Calculated properties

Task: estimate the GGA-PBEsol result for Ga₃PdLa (space group I4mm).
Answer: average volume per atom 19.5 Å3/atom

Task: estimate the r2SCAN meta-GGA result for Sn₂NaKCl₆ (space group R3) (remark: without LO-TO splitting).
Answer: highest-frequency Γ mode without LO–TO splitting 265 cm^-1

Q: What does GGA-PBEsol give for V2Ni2PtPd (space group Pmm2)?
A: The formation energy is -0.35 eV per atom.

Task: estimate the r2SCAN+D3(BJ)-ATM result for wurtzite-kesterite ZnAg₂SiS₄ (ε_biax = +3% in the (010) plane, all other strains zero).
Answer: E(ε) − E(0) 17.25 meV atom⁻¹ and average in-plane normal stress (+ tensile, − compressive) 4.157 GPa

Q: What does SevenNet-0 (machine-learned potential) give for ordered SnS₀.₄Te₀.₆ (space group Cm) (ε_biax = +2% in the (001) plane, all other strains zero) (remark: doubtful: it relaxed to a cell whose proportions differ from the given one's by over 8%; without LO-TO splitting)?
A: The highest-frequency Γ mode without LO–TO splitting is 168 cm^-1.

Q: What does PET-OMat-S (machine-learned potential) give for Zn₅CdS₃Se₃ (space group P3m1)?
A: The average volume per atom is 22.9 Å3/atom.

Q: What does PET-OMat-S (machine-learned potential) give for Rh₆Lu₂YCa₃ (space group Cmmm) (remark: without LO-TO splitting)?
A: The highest-frequency Γ mode without LO–TO splitting is 225 cm^-1.

Task: estimate the HSE06 hybrid DFT result for TiRuHfSi₂ (space group I4̄m2).
Answer: formation energy -0.78 eV per atom

Q: What does HSE06 hybrid DFT give for Lu₂AsPO₈ (space group I4̄m2)?
A: The calculated band gap is 6.31 eV.

Q: What does GGA-PBEsol give for CoPdNi2 (space group R3m)?
A: The average DOS within approximately ±0.2 eV of the Fermi level is 1.252 states/eV per atom, the avg. Fermi velocity v_F is 2.790 10⁵ m/s, the degree of spin polarisation around E_F is -70.77 %, the Voigt–Reuss–Hill shear modulus is 90.10 GPa, the Young's modulus E in the Hill approximation is 237.7 GPa and the elastic modulus C11 is 356.1 GPa.

Q: What does r2SCAN meta-GGA give for LuRbTe₂ (space group P6₃/mmc)?
A: The theoretical density is 5.884 g/cm^3, the avg. NN distance r_NN is 3.207 Å, the unit-cell edge length a is 4.443 Å, the lattice constant c is 17.02 Å and the average nearest-neighbor distance at the 6-coordinate Lu site is 3.062 Å.

Task: estimate the DFT-LDA result for Hf2RuPd (space group P4/mmm).
Answer: average volume per atom 16.7 Å3/atom

Q: What does RPA@PBEsol give for AlNiRuMo (space group F4̄3m) (remark: doubtful: it includes the strain energy of another functional's geometry)?
A: The formation energy is -0.19 eV per atom.

Q: What does HSE06 hybrid DFT give for ZnFeRuTa (space group Imm2) (remark: doubtful: it relaxed to a cell whose proportions differ from the given one's by over 8%)?
A: The magnetization M is 0.34 μB per atom.

Task: estimate the HSE06 hybrid DFT result for VZr₂HfN₄ (space group P6̄m2).
Answer: formation energy -1.49 eV per atom

Task: estimate the r2SCAN+SOC result for MnSe (space group R-3m).
Answer: calculated band gap 1.15 eV
Experimentally, MnSe (NaCl type, Fm-3m) has a band gap of 2.5 eV.